{"compound": "La2Pd2Pt2Ga3Al3", "space_group": "P-3m1", "method": "PW91", "remark": "doubtful: it includes the strain energy of another functional's geometry", "E_mix (ref. La2Pd4Ga3Al3 and La2Pt4Ga3Al3, both P6/mmm) [meV per atom]": -4.401}